Calculated properties

Within r²SCAN+rVV10, Na₂MgSc₂Te₅ (space group P3m1) (temperature: 300) is found to have a c-axis lattice thermal conductivity at 300 K from the Boltzmann transport equation with r2SCAN of 0.65 W/mK.